Computed values

Q: What does CCSD(T)//ωB97X-D3(BJ) give for the gas-phase dissociative ionization e⁻ + La(SiMe3)Cl2 → La(SiMe3)Cl⁺ (rearranged) + Cl + 2 e⁻ (remark: not checked against measurements)?
A: The thermochemical threshold energy at 0 K is 10.61 eV.